crystal & space group & theory & bulk modulus [GPa] & observed \\
\hline
MgCd$_2$ZnS$_4$ & No. 82 & r²SCAN+rVV10 & 66 & - \\
Fe$_5$Ge & No. 164 & r2SCAN & 165 & - \\
W$_2$GaC & No. 194 & r2SCAN & 226 & - \\
TiS & No. 187 & r²SCAN+rVV10 & 153 & - \\
GdGaCl & P-3m1 & r²SCAN+rVV10 & 37 & - \\
VCoB$_3$ & No. 63 & r2SCAN & 307 & - \\
GeTeS & No. 14 & r²SCAN+D4 & 17 & - \\
LiCu$_2$Ge & No. 225 & r2SCAN & 103 & - \\
Sc$_3$AlC$_4$ & No. 71 & r2SCAN & 172 & - \\
Sc$_5$Si$_2$Te$_2$ & No. 63 & r2SCAN & 66 & - \\
Ir$_3$Sn$_7$ & No. 229 & PBEsol & 129 & - \\
Nb$_8$V & No. 139 & r2SCAN & 163 & - \\
R-Nb2O5 & C2/m & r2SCAN & 159 & - \\
Hg8Pb3 & P-1 & r2SCAN & 31 & - \\
ZrNbBe2 & Amm2 & r2SCAN & 129 & - \\
AgHg2InSe4 & Cm & r²SCAN+rVV10 & 45 & - \\
YRh$_3$B$_2$ & No. 191 & r2SCAN & 225 & - \\
body-centered cubic Mo & - & r2SCAN & 274 & bulk modulus = 263 GPa (bcc, polycrystal) \\
La$_4$Pt$_3$Ag & No. 25 & r2SCAN & 78 & - \\
Ba$_6$Ni$_5$O$_{15}$ & No. 155 & r2SCAN & 109 & - \\
Fe3Rh & P4/mmm & r2SCAN & 201 & - \\
CaGeN & No. 12 & r2SCAN & 72 & - \\
KBaCoF$_6$ & No. 216 & r²SCAN+U & 48 & - \\
VSb$_3$O$_7$ & No. 2 & PBEsol & 28 & - \\
Sc$_3$Ti$_5$N$_8$ & No. 166 & PBEsol & 267 & - \\
CrNiAs$_2$ & No. 164 & r2SCAN & 110 & - \\
RbCuO2 & Cmcm & r²SCAN+U & 38 & - \\
Hf$_2$Mo$_2$C$_3$ & No. 166 & r2SCAN & 264 & - \\
BiCuTe$_2$ & No. 156 & r²SCAN+rVV10 & 56 & - \\
Nb$_2$BC & No. 63 & r2SCAN & 273 & - \\
Cd$_3$Ni$_3$(AsO$_4$)$_4$ & No. 14 & r²SCAN+U & 70 & - \\
Sr$_2$PdHg & No. 11 & r²SCAN+rVV10 & 38 & - \\